Simulation summary

According to r2SCAN meta-GGA, LuPd2Ge in No. 62 has a perceptual lightness L* of 78, a colour parameter a* of -1, a colour coordinate b* of 4 and a colour coordinate C* (CIELAB) of 4.

At the r2SCAN+rVV10 level, Sn4Se3S in Pm shows an electron band mass of 0.25 m0.

According to r2SCAN+U, CoTi(SO4)3 in No. 9 has a bulk elastic modulus of 66 GPa.

At the r2SCAN meta-GGA level, La6SnGe in No. 123 shows a bulk elastic modulus of 45 GPa.

At the r2SCAN meta-GGA level, TaAl in No. 11 shows a Drude plasma frequency of 4.30 eV, an RMS Fermi velocity of 4.99 ×10⁵ m/s, an electrical resistivity times electron MFP of 14.6 ×10⁻¹⁶ Ω m², a smallest intraband plasma frequency of 3.53 eV, a highest plasma frequency ωp in any direction of 4.70 eV and a ρ × λ (best axis) of 12.6 ×10⁻¹⁶ Ω m².

At the r2SCAN meta-GGA level, In14Sn5S26 in No. 8 shows an avg. Bader charge (In) of 1.42 e, an avg. Bader charge (Sn) of 1.13 e and an avg. Bader charge (S) of -0.98 e.

According to r2SCAN meta-GGA, BaPtIrO6 in No. 149 has a closest Ir–O contact distance of 1.94 Å, a closest Pt–O contact distance of 2.00 Å and a closest Ba–O contact distance of 2.67 Å.

According to r2SCAN meta-GGA, Rb2BiWO4(PO4) in No. 73 has a magnitude of the Bi quadrupole coupling constant of 55.7 MHz, a highest nuclear quadrupole resonance frequency of bismuth of 8.63 MHz, an electric field gradient Vzz at W of 5.99 ×10²¹ V/m², an electric field gradient asymmetry η at the tungsten nucleus of 0.70, an electric field gradient Vzz at P of 1.47 ×10²¹ V/m² and an electric field gradient asymmetry η at the phosphorus nucleus of 0.32.

According to r2SCAN meta-GGA, MgZnAl14 in Amm2 has an absorptive part of the interband relative permittivity at 0.5 eV of 212, an absorptive part of the interband relative permittivity at 0.75 eV of 111, an absorptive part of the interband relative permittivity at 1 eV of 116, an absorptive part of the interband relative permittivity at 1.25 eV of 65, an absorptive part of the interband relative permittivity at 1.5 eV of 39 and an absorptive part of the interband relative permittivity at 2 eV of 16.

According to r2SCAN meta-GGA, ScPd6Al in No. 123 has a perceptual lightness L* of 82, a colour parameter a* of -3, a colour coordinate b* of -3 and a colour coordinate C* (CIELAB) of 4.

According to HSE06 hybrid DFT, Rh4CuIn3 in No. 123 has a computed VBM–CBM gap of 0.00 eV.

At the r2SCAN+rVV10 level, Mn2GeTe4 in Pnma shows an avg. Bader charge (Mn) of 1.00 e, an avg. Bader charge (Ge) of 0.45 e and an avg. Bader charge (Te) of -0.61 e.

At the r2SCAN meta-GGA level, Nb2BSb in No. 194 shows a Nb 4d contribution to N(EF) in states per eV per Nb atom of 0.41, a B 2p contribution to N(EF) in states per eV per B atom of 0.12, a Sb 5s contribution to N(EF) in states per eV per Sb atom of 0.025 and a Sb 5p contribution to N(EF) in states per eV per Sb atom of 0.28.

At the r2SCAN + SOC level, Rb4Au2SbP in Amm2 shows a valence-band spin splitting of 0.00 meV, an energy separation of the spin-split conduction bands of 17 meV and a coefficient α of the linear-in-k spin splitting in the conduction band of 0.43 eV Å.

At the r2SCAN meta-GGA level, PdAl6 in No. 63 shows a mean Bader atomic volume of palladium of 30.4 Å^3 and a mean Bader atomic volume of aluminum of 13.7 Å^3.

At the r2SCAN+rVV10 level, C6H14Mn2N2O10P2 in No. 14 shows an avg. Bader charge (N) of -1.15 e, an avg. Bader charge (H) of 0.12 e, an avg. Bader charge (Mn) of 1.59 e, an avg. Bader charge (C) of 0.77 e, an avg. Bader charge (P) of 3.66 e and an avg. Bader charge (O) of -1.45 e.